Crystal; System; Theory; Remark; Result
monoclinic HfO2(001) after amination, with bridge-bonded NH2 at 3.8 nm⁻² and bridge-bonded OH at 3.8 nm⁻²; "Cl atom (bonded to Mo, and to Hf of the surface; accepting an H bond from N) of intact adsorbed MoO2Cl2, 0.95 nm⁻² coverage"; r2SCAN ΔSCF on r2SCAN+rVV10 geometries; "not checked against measurements; the surface is metastable, as it has a lower form"; "Cl 2p3/2 XPS chemical shift referenced to the Cl atom bonded to Mo in the free MoO2Cl2 molecule -3.76 eV; Cl 2p3/2 CLS in the initial-state approximation, relative to Cl bonded to Mo in isolated MoO2Cl2 molecules -2.48 eV; final-state relaxation contribution to the Cl 2p3/2 chemical shift from chlorine bonded to molybdenum in the free MoO2Cl2 molecule -1.28 eV"
α-cristobalite SiO2(101) with 4.9 single silanols per nm²; "Cl atom (in CH3AlClO3; bonded to Al; accepting an H bond from O) of the adsorbed product of the step O-AlMeCl* + O3 → O-AlCl(CH2-OOOH)* (earlier: AlMe2Cl monomer binds at O-H and loses Me as CH4), coverage 0.61 per nm²"; r2SCAN ΔSCF on r2SCAN+rVV10 geometries; "not checked against measurements; the product may have lower forms"; "Cl 2p3/2 chemical shift referenced to Cl bonded to Al in gas-phase DMAC (dimethylaluminum chloride) -0.44 eV; initial-state part of the Cl 2p3/2 shift (relative to Cl bonded to Al in gaseous AlMe2Cl) 0.22 eV; final-state (screening) part of the Cl 2p3/2 shift (relative to Cl bonded to Al in gaseous AlMe2Cl) -0.66 eV"
adsorbate-free Rh (111) facet; "Cl atom (in Cl3W; bonded to W) of the adsorbed product of the step WCl4* → WCl3* + Cl* (earlier: WCl5 dissociates at its bond to Cl), 1.01 nm⁻² coverage"; PBEsol ΔSCF on r2SCAN+rVV10 geometries; "not checked against measurements; the product may have lower forms"; ΔBE(Cl 2p3/2) vs. Cl bonded to H in HCl(g) (adsorbate-free surface work function Φ added) -3.99 eV
hydroxylated wurtzite ZnO(0001), with 5.6 bridging OH per nm²; Cl atom (bonded to B) of intact adsorbed BCl3, coverage 0.92 per nm²; r2SCAN ΔSCF on r2SCAN+rVV10 geometries; "not checked against measurements; the slab has an unscreened polarization field; at best metastable, as a reacted form is lower; a bond of the surface opens"; "Cl 2p3/2 XPS chemical shift referenced to the Cl atom bonded to B in the free BCl3 molecule -4.77 eV; Cl 2p3/2 CLS in the initial-state approximation, relative to Cl bonded to B in isolated BCl3 molecules -3.48 eV; final-state relaxation contribution to the Cl 2p3/2 chemical shift from chlorine bonded to boron in the free BCl3 molecule -1.29 eV"